TaGe [F-43m]
functional: r2SCAN
D(E) averaged from about 0.2 eV below to about 0.2 eV above EF: 0.685 states/eV per atom
Fermi velocity averaged over the Fermi surface: 4.365 10⁵ m/s

NbSe2 (niobium selenide), atomically thin sheet
functional: PBE
D(E) averaged from about 0.2 eV below to about 0.2 eV above EF: 0.908 states/eV per atom

Ta5SbAs3 [No. 8], +2% biaxial strain in the (001) plane, other dimensions held
functional: PBE
D(E) averaged from about 0.2 eV below to about 0.2 eV above EF: 0.372 states/eV per atom

PdCoSi4 (palladium cobalt silicide) [No. 123]
functional: PBEsol
D(E) averaged from about 0.2 eV below to about 0.2 eV above EF: 0.214 states/eV per atom